We ran HSE06 on Au1 V5 (Cmmm) and found that its electronic DOS in a window of about ±0.2 eV centered on the Fermi energy is 0.562 states/eV per atom.